First-principles data

MS-PBEl gives orthorhombic VMoIrRh (Pmmm, #47) an energy of formation of -0.38 eV/atom.